First-principles data

MnIn2 (#123) / DFT (r2SCAN) / magnetic moment per atom: 1.1 μ_B/atom
LaCuSi2 (R-3m) / DFT (r2SCAN) / V/N: 19 Å3/atom